- Mn3Ga2Al (Cmmm, no. 65): r2SCAN net magnetic moment μ 0.0 μB/atom
- MnScSe3 (R-3): r2SCAN net magnetic moment μ 0.8 μB/atom
- AgTi2S4 (C2/m, no. 12): r2SCAN net magnetic moment μ 0.1 μB/atom
- Mg8Mn (I4/mmm, no. 139): r2SCAN net magnetic moment μ 0.5 μB/atom
- Ag2CuP4O12 (C2/c, no. 15): r2SCAN net magnetic moment μ 0.1 μB/atom
- La3AlVSe7 (P63): r²SCAN+rVV10 net magnetic moment μ 0.0 μB/atom
- MgCoCr4O8 (I-4m2, no. 119): r²SCAN+U net magnetic moment μ 0.0 μB/atom
- CoNi2Rh (I-4m2): r2SCAN net magnetic moment μ 1.1 μB/atom
- V4Rh5 (I4/mmm): r2SCAN net magnetic moment μ 0.0 μB/atom